DFT results

ordered ScIn1.5Ga1.5 in Pmmm, no. 47 by r2SCAN meta-GGA -> principal EFG component Vzz at the Sc site -0.27 ×10²¹ V/m², ηQ(Sc) 0.37, size of the Sc NMR quadrupolar coupling CQ 1.45 MHz, highest Sc NQR frequency 0.307 MHz
TaFe4Al3 in P4/mmm by r2SCAN meta-GGA -> average Bader volume of Ta 13.9 Å³, average Bader volume of Fe 16.7 Å³, average Bader volume of Al 7.4 Å³